Simulation summary

Compound, Space group, Theory, Remark, ω_LO(Γ) [1/cm], observed
zircon-type HoPO4, -, HSE06 hybrid DFT, the highest of several in any direction, 1205, -
Nd2Zr2O7, "Fd-3m, #227", r2SCAN0, the highest of several, 692, -
YbTe, "Fm-3m, #225", revPBE, "the same as its TO mode, since it is a metal in this method", 103, zone-centre LO phonon 145 cm⁻¹ (IR)
inverse spinel NiFe2O4, Imma, PBE0, the highest of several in any direction, 714, -
chalcopyrite AgGaS2, I-42d, r2SCAN+D4, the highest of several in any direction, 396, -
chalcostibite CuSbS2, Pnma, DFT (PBE), the highest of several in any direction, 323, -
2H-WSe2, P63/mmc, r2SCAN+rVV10, the highest of several in any direction, 311, -
rock-salt EuTe, Fm-3m, optB88-vdW, "the same as its TO mode, since it is a metal in this method", 115, "EuTe (phase not stated): zone-centre LO phonon 145 cm⁻¹ (1.8 K, resonant Raman scattering)"